Computed values

Q: What does GGA-PBEsol give for neutral antisite gallium on the platinum sublattice (Ga_Pt) in Zr₄PtGa₃ (space group #25) (cell size N_atoms = 32)?
A: The mean outward shift of the defect site's first shell of neighbours is 0.033 Å and the largest shift of a host atom is 0.074 Å.

Task: estimate the r²SCAN result for P substituting for Si (site 2 of 4) in Ge3Si2 (space group Imm2) (1 in 20).
Answer: substitution energy 0.66 eV

Task: estimate the r²SCAN result for indium replacing palladium (In_Pd) (site 2 of 2) in D022 VPd₃ (1/24 substitution) (remark: doubtful).
Answer: net spin moment of the cell 11.67 μB

Q: What does HSEsol give for the (110) surface of MgPd5Al4 (space group P4/mmm) (4.3 Å film) (remark: doubtful)?
A: The density of states within about 0.2 eV of the Fermi level is 0.352 states/eV per atom.

Task: estimate the DFT-LDA result for platinum replacing ruthenium (Pt_Ru) (5-fold site) in LaRu₂Sb₂ (space group #67) (1/12 substitution).
Answer: density of states within about 0.4 eV of the Fermi level 0.616 states/eV per atom

Task: estimate the HSE result for La₃Pt₃Ni(100) (space group #44) (film thickness 8.1 Å).
Answer: computed band gap 0.00 eV

Q: What does DFT-LDA give for the (100) surface of La3Cu2Sn2 (space group Immm) (8.8 Å film)?
A: The magnetic moment is 0.00 μB per atom.

Q: What does PET-MAD-S 1.6 (machine-learned potential) give for neutral antisite lead on the tellurium sublattice (Pb_Te) (next to 1 Mg, 2 Pb and 3 Sn) in MgPbSn₂Te₄ (space group #10) (relative to the pure elements, supercell of 32 atoms)?
A: The formation energy is 1.75 eV.

Task: estimate the BEEF-vdW result for a neutral oxygen vacancy (Vac_O) in quadruple perovskite YV₄Cu₃O₁₂ (cell size N_atoms = 40).
Answer: density of states within about 0.4 eV of the Fermi level 0.385 states/eV per atom, spin polarisation near the Fermi level 79.14 %, net spin moment of the cell 5.99 μB and largest spin moment on one atom 1.054 μB

Task: estimate the HSE result for Zn substituting for Al in MoSi2-type Au2Al (space group I4/mmm) (1 in 16).
Answer: substitution energy 0.51 eV

Q: What does HSE give for Rb₄GaI₅ (space group #79)?
A: The computed band gap is 4.11 eV.

Task: estimate the PET-OMat-S (machine-learned potential) result for ScPt₂Si(010) (space group #63) (film thickness 4.9 Å).
Answer: surface energy 1.60 J/m²

Q: What does PET-OMat-S (machine-learned potential) give for lithium replacing zinc (Li_Zn) in ordered Mg₀.₅Zn₀.₅Sc₂O₄ (space group #160) (1/4 substitution)?
A: The substitution energy is 0.06 eV.

Q: What does r²SCAN+D3(BJ) give for W₂ReS₄Se₂ (space group #8)?
A: The lattice constant a is 12.73 Å, the lattice constant b is 3.219 Å, the lattice constant c is 9.711 Å, the density is 8.287 g/cm³, the mean distance to the nearest neighbour is 2.418 Å and the β of the conventional cell is 122.2 °.

Q: What does rVV10 give for neutral interstitial sulfur (Sᵢ) in ZrSn₃S₇Se (space group #156) (relative to the pure elements, supercell of 36 atoms)?
A: The formation energy is 1.05 eV.

Task: estimate the r²SCAN+D3(BJ) result for neutral antisite sulfur on the hafnium sublattice (S_Hf) (site 1 of 2) in Hf₂TaS₃Se₃ (space group #156) (cell size N_atoms = 36).
Answer: density of states within about 0.4 eV of the Fermi level 0.240 states/eV per atom

Task: estimate the r²SCAN result for Ti₆Mo₂SiC₃ (space group #5).
Answer: density of states within about 0.4 eV of the Fermi level 0.579 states/eV per atom

Q: What does HSEsol give for neutral antisite germanium on the silicon sublattice (Ge_Si) (site 6 of 8) in ordered Sn₀.₁Ge₀.₁Si₀.₈ (space group #1) (cell size N_atoms = 30)?
A: The computed widest gap near the Fermi level is 0.793 eV and the computed gap between filled and empty levels is 0.793 eV.

Task: estimate the GGA-PBEsol result for copper replacing nickel (Cu_Ni) (site 3 of 4) in Sc₂Ni₉Ga (space group #123) (1/36 substitution) (remark: doubtful: two programs disagree under PBEsol).
Answer: density of states within about 0.4 eV of the Fermi level 0.940 states/eV per atom, net spin moment of the cell 5.458 μB and largest spin moment on one atom 0.315 μB

Task: estimate the SG4 result for neutral antisite rhodium on the scandium sublattice (Rh_Sc) in Sc₃RhPd₂Ga₃ (space group #189) (relative to the pure elements, supercell of 27 atoms) (remark: doubtful: it includes the strain energy of another functional's geometry).
Answer: formation energy 1.48 eV

Task: estimate the r²SCAN result for a neutral sodium vacancy (V_Na) (site 1 of 2) in Na₂PbMnBr₆ (space group #146) (relative to the pure elements, supercell of 30 atoms).
Answer: formation energy 3.85 eV

Q: What does GGA-PBEsol give for the (100) surface of Pd2Te2SeS (space group P21) (6.1 Å film)?
A: The mean distance to the nearest neighbour is 2.412 Å, the distance between the film's outermost nuclei is 4.263 Å and the shortest distance between two atoms is 2.297 Å.

Task: estimate the r²SCAN result for neutral antisite gold on the antimony sublattice (Au_Sb) in Au₂Ga₂Sb (space group #194) (cell size N_atoms = 30).
Answer: density of states within about 0.4 eV of the Fermi level 0.334 states/eV per atom

Task: estimate the GGA-PBEsol result for a (10-10) film of ScZr₈ (film thickness ca. 7 Å, Miller–Bravais indices {11-20} in the underlying hexagonal lattice).
Answer: density of states within about 0.2 eV of the Fermi level 1.678 states/eV per atom